Computed values

| formula | case | theory | remark | calculated band gap (counting any defect levels) [eV] |
|---|---|---|---|---|
| Al0.67Sc0.33N in the sodium chloride structure with Mg occupying 2.08% of the cation positions and O occupying 2.08% of the anion positions | cell and ions relaxed to zero stress, single Al31Sc16MgN47O SQS cell | HSE06 on r2SCAN+rVV10 geometries | this method missed its lab check | 2.60 |
| antipolar orthorhombic (Pbca) ZrO2 with Ti on 3.12% of the cation sites | stress-free, one quasi-random Zr31TiO64 cell | DFT (PBEsol) | not checked against measurements | 3.09 |